Calculated properties

formula & system & method & remark & result \\
\hline
bimolecular oxidative-addition reaction between CuI(g) and CH$_{3}$CH$_{2}$I(g) producing Cu(C$_{2}$H$_{5}$)I$_{2}$(g) & - & PW6B95-D3(BJ) on a saddle from the learned potential OrbMol-v2 & not checked against measurements; DFT didn't confirm this saddle; backside and radical paths weren't searched & electronic energy of the singlet transition state relative to the separated reactants -39.3 kJ mol⁻¹ \\
bimolecular oxidative-addition reaction between MoI$_{4}$(g) and Si$_{2}$H$_{6}$(g) producing Mo(SiH$_{3}$)$_{2}$I$_{4}$(g) & - & ωB97M-V on a saddle from the learned potential OrbMol-v2 & not checked against measurements; DFT didn't confirm this saddle & zero-point-exclusive TS energy relative to the reactants at infinite separation (S = 0 path, elementary step 2 of 2) 94.1 kJ mol⁻¹ \\
gas-phase reaction Ti(N(CH3)2)4 + cyclo[NHSiH2NHSiH2] → Ti(NHSiH2NHSiH2N(CH3)2)(N(CH3)2)3 & second reactant: a molecular model of a silazane ring of two Si; surface modeled: silicon nitride & r2SCAN-D4 on a saddle from the learned potential OrbMol-v2 & not checked against measurements; DFT didn't confirm this saddle; a structure keeps a stray imaginary mode & electronic energy of the singlet transition state relative to the separated reactants -23.6 kJ mol⁻¹ \\
bimolecular oxidative-addition reaction between RuH$_{2}$(PF$_{3}$)$_{3}$(g) and SiH$_{4}$(g) producing RuH$_{3}$(SiH$_{3}$)(PF$_{3}$)$_{3}$(g) & - & r2SCAN-D4 on a saddle from the learned potential OrbMol-v2 & not checked against measurements; DFT didn't confirm this saddle & zero-point-exclusive TS energy relative to the reactants at infinite separation (S = 0 path, elementary step 2 of 2) -111.6 kJ mol⁻¹ \\
gas-phase oxidative addition NbHCp2 + HCl → NbH2Cp2Cl & - & PW6B95-D3(BJ) on a saddle from the learned potential OrbMol-v2 & not checked against measurements; DFT didn't confirm this saddle & triplet transition-state electronic energy versus separated reactants 152.1 kJ mol⁻¹ \\
ligand-exchange channel of the gas-phase IrH(CO)$_{4}$ + SiH$_{3}$N(CH$_{3}$)$_{2}$ reaction leading to Ir(N(CH$_{3}$)$_{2}$)(CO)$_{4}$ + SiH$_{4}$ & - & PW6B95-D3(BJ) on a saddle from the learned potential OrbMol-v2 & not checked against measurements; DFT didn't confirm this saddle & electronic energy of the singlet transition state relative to the separated reactants 232.0 kJ mol⁻¹ \\
gas-phase ligand-exchange reaction VOCl$_{3}$ + Al(C$_{2}$H$_{5}$)$_{3}$ → VO(C$_{2}$H$_{5}$)Cl$_{2}$ + Al(C$_{2}$H$_{5}$)$_{2}$Cl & - & r2SCAN-D4 on a saddle from the learned potential OrbMol-v2 & not checked against measurements; DFT didn't confirm this saddle & zero-point-exclusive TS energy relative to the reactants at infinite separation (S = 0 path, elementary step 2 of 2) -49.3 kJ mol⁻¹ \\
gas-phase abstraction Si(CH3)3(N(CH3)2) + F → Si(CH3)3(N(CH2)(CH3)) + HF & - & r2SCAN-D4 on a saddle from the learned potential OrbMol-v2 & not checked against measurements; DFT didn't confirm this saddle & electronic energy of the doublet transition state relative to the separated reactants -1.8 kJ mol⁻¹ \\
gas-phase abstraction Ni(EtCp)2 + OH → Ni(cyclo[C(CH2CH2)CHCHCHCH])(EtCp) + H2O & - & PW6B95-D3(BJ) on a saddle from the learned potential OrbMol-v2 & not checked against measurements; DFT didn't confirm this saddle & electronic energy of the doublet transition state relative to the separated reactants 31.2 kJ mol⁻¹ \\
gas-phase protolysis MoHCp(CO)3 + HI → MoCpI(CO)3 + H2 & - & PW6B95-D3(BJ) on a saddle from the learned potential OrbMol-v2 & not checked against measurements; DFT didn't confirm this saddle & electronic energy of the singlet transition state relative to the separated reactants 109.4 kJ mol⁻¹ \\
gas-phase ligand-exchange reaction TaH$_{2}$(CH$_{3}$O)$_{3}$ + SiH$_{4}$ → TaH$_{3}$(CH$_{3}$O)$_{2}$ + SiH$_{3}$OCH$_{3}$ & - & r2SCAN-D4 on a saddle from the learned potential OrbMol-v2 & not checked against measurements; DFT didn't confirm this saddle & electronic energy of the singlet transition state relative to the separated reactants 12.6 kJ mol⁻¹ \\
bimolecular gas-phase O-transfer step from PtCl2(CO)2 + N2O to PtOCl2(CO)2 + N2 & - & ωB97M-V on a saddle from the learned potential OrbMol-v2 & not checked against measurements; DFT didn't confirm this saddle; strong spin-orbit coupling is left out; a far lower saddle may exist & electronic energy of the singlet transition state relative to the separated reactants 245.1 kJ mol⁻¹ \\
protolytic elimination of HCl from RuCl3I + HI to form RuCl2I2 in the gas phase & - & r2SCAN-D4 on a saddle from the learned potential OrbMol-v2 & not checked against measurements; DFT didn't confirm this saddle; a ground state's spin is unsure & electronic energy of the singlet transition state relative to the separated reactants 20.5 kJ mol⁻¹ \\
gas-phase formation of RuH$_{2}$F$_{3}$ and HF from RuHF$_{4}$ and H$_{2}$ by protonolysis & - & r2SCAN-D4 on a saddle from the learned potential OrbMol-v2 & not checked against measurements; DFT didn't confirm this saddle & transition-state electronic energy relative to the separated reactants (quartet path, step 2 of 2) 168.0 kJ/mol \\
reaction HfF$_{4}$(g) + Si$_{2}$Cl$_{6}$(g) → Hf(SiCl$_{3}$)F$_{3}$(g) + SiCl$_{3}$F(g) & - & PBE0-D3(BJ) on a saddle from the learned potential OrbMol-v2 & not checked against measurements; DFT didn't confirm this saddle & electronic energy of the singlet transition state relative to the separated reactants 133.5 kJ mol⁻¹ \\
vapor-phase conversion of RuF5 to Ru(N(CH3)2)F4 by ligand exchange with SiH3N(CH3)2 (byproduct SiH3F) & - & ωB97M-V on a saddle from the learned potential OrbMol-v2 & not checked against measurements; DFT didn't confirm this saddle & electronic energy of the doublet transition state relative to the separated reactants -90.0 kJ mol⁻¹ \\
gas-phase formation of Ir(CH$_{3}$S)F$_{5}$ and HF from IrF$_{6}$ and CH$_{3}$SH by protonolysis & - & r2SCAN-D4 on a saddle from the learned potential OrbMol-v2 & not checked against measurements; DFT didn't confirm this saddle; strong spin-orbit coupling is left out & transition-state electronic energy relative to the separated reactants (quartet path, step 1 of 2) -20.3 kJ/mol \\
gas-phase ligand-exchange reaction MoO$_{2}$F$_{2}$ + TiCl$_{4}$ → MoO$_{2}$ClF + TiCl$_{3}$F & - & r2SCAN-D4 on a saddle from the learned potential OrbMol-v2 & not checked against measurements; DFT didn't confirm this saddle & zero-point-exclusive TS energy relative to the reactants at infinite separation (S = 0 path, elementary step 1 of 2) -15.6 kJ mol⁻¹ \\
gas-phase ligand exchange Cu(P(CH3)3)(acac) + Si2H6 → CuH(P(CH3)3) + CH3C(O)CHC(CH3)OSiH2SiH3 & acac: acetylacetonate & ωB97M-V on a saddle from the learned potential OrbMol-v2 & not checked against measurements; DFT didn't confirm this saddle & electronic energy of the singlet transition state relative to the separated reactants 61.7 kJ mol⁻¹ \\
protolytic elimination of HF from IrClF5 + HCl to form IrCl2F4 in the gas phase & - & PW6B95-D3(BJ) on a saddle from the learned potential OrbMol-v2 & not checked against measurements; DFT didn't confirm this saddle; strong spin-orbit coupling is left out & transition-state electronic energy relative to the separated reactants (quartet path, step 1 of 2) 18.8 kJ/mol \\